Calculated properties

Task: estimate the CCSD(T)//ωB97X-D3(BJ) (ωB97X-V for some structures) result for the vapor-phase conversion of Ru(C6H6) into RuH(C6H6)(OH) via H2O oxidative addition (remark: the same calculation in ωB97M-V missed its lab check on transition metals' reaction enthalpies).
Answer: ΔH_rxn at 298 K -165.4 kJ mol⁻¹

Task: estimate the a mean-field microkinetic model on optB88-vdW//rev-vdW-DF2 (worse than guessing on published processes) result for three-step thermal ALD of TaSi2 with Ta(CH3)3Cl2, SiCl4 and H2 pulses, in that order, on Si-terminated TaSi2(10-12) (doses: 10 Pa for 2 s then 100 Pa for 10 s then 100 Pa for 10 s, with 5 s purges) (remark: this model missed its lab check; the model has no sink for the precursor's carbon, so any that stays limits growth; saturation is unsure, as dense layers rebuild the surface; etching, with solid TaC favoured; that may be false, as this functional puts deposition too far uphill; not yet steady).
Answer: net Si gain per ALD cycle at a substrate temperature of 300 °C -0.38 atoms/nm² and net Ta gain per ALD cycle at a substrate temperature of 300 °C -0.19 atoms/nm²

Task: estimate the RPBE//r2SCAN+rVV10 result for butanethiol adsorbed on W (110), bare (supercell area of 1.13 nm²) (remark: not checked against measurements).
Answer: E_ads of the molecule (negative = bound) -0.76 eV

Q: What does r2SCAN give for the O_N-O_N complex in cubic boron nitride (F-43m) (lowest-energy configuration for each charge state) (remark: not checked against measurements)?
A: The minimum principal component of the elastic dipole tensor for q = 0 (positive = expansive) is -12.0 eV, the P_2 (q = 0), elastic dipole tensor eigenvalue with P_1 ≤ P_2 ≤ P_3 (positive for expansion) is 2.4 eV and the largest eigenvalue of the defect force-dipole tensor at charge 0 (positive when the defect expands the lattice) is 40.2 eV.